{"compound": "monoclinic zirconia", "space_group": "#14", "system": "beryllium incorporated on the zirconium sublattice, charge -1, spin 1/2, about C1 symmetry, nucleus: Zr with 7 O at 2.03 to 2.38 Å, 2.12 Å from the atom with the most spin", "method": "DD-PBE0 on HSE06 geometries", "remark": "this charge is never the stable one; the isotropic part lacks core polarization", "Zr-91 spin-dipolar hyperfine constant A_dip (A∥ = A_iso + 2A_dip) [MHz]": -1.12}
{"compound": "ordered Hf₀.₅Zr₀.₅O₂", "space_group": "#7", "system": "nitrogen–gallium defect pair (N_O–Ga_Hf), polar orthorhombic phase, Hf and Zr in alternate (001) planes, charge -1, spin 1/2, on the O site with 2 Hf and 1 Zr at a mean 2.11 Å, about C1 symmetry, nucleus: Zr with 6 O at 2.02 to 2.31 Å and 1 N at 2.25 Å, 2.25 Å from the atom with the most spin", "method": "HSE06", "remark": "this charge is never the stable one; the isotropic part lacks core polarization", "Zr-91 spin-dipolar hyperfine constant A_dip (A∥ = A_iso + 2A_dip) [MHz]": -0.73}
{"compound": "tetragonal zirconium silicate (ZrSiO₄)", "space_group": "#141", "system": "oxygen-site vacancy, charge +1, spin 1/2, about Cs symmetry, nucleus: Zr with 8 O at 2.11 to 2.29 Å, 3.66 Å from the atom with the most spin", "method": "HSE06", "remark": "this charge is never the stable one; the isotropic part lacks core polarization", "Zr-91 spin-dipolar hyperfine constant A_dip (A∥ = A_iso + 2A_dip) [MHz]": -2.19}
{"compound": "ferroelectric orthorhombic hafnium oxide", "system": "zirconium–zirconium defect pair (Zr_Hf–Zr_Hf), charge -1, spin 1/2, about C1 symmetry, nucleus: Zr with 7 O at 2.08 to 2.40 Å, part of the defect, 3.23 Å from the atom with the most spin", "method": "r2SCAN on HSE06 geometries", "remark": "hardly checked against measurements for such a metal; the electron may be partly the host's own; the orbital term is left out, and may be large; the isotropic part lacks core polarization; in a test radical the isotropic part was over 25% off the all-electron value", "Zr-91 spin-dipolar hyperfine constant A_dip (A∥ = A_iso + 2A_dip) [MHz]": -7.90}